Calculated properties

low-density a-InGaZnO₄ (ρ = 4.75 g/cm³), Zn atom (bonded to 4 O at 1.90 to 2.03 Å), pristine structure from quench run 2; r²SCAN with semicore states (remark: such values missed their lab check; a learned potential made the glass); QCC C_Q for Zn-67 20.0 MHz